Simulation summary

Pb(HCO2)2 [P212121] was studied in r2SCAN+rVV10, where its shear modulus equals 14 GPa and its Young's modulus equals 38 GPa.

Within r²SCAN, rhombohedral Y2Ir9B6 [R-3m, rhombohedral] is found to have a shear modulus of 134 GPa and a Young's modulus of 343 GPa.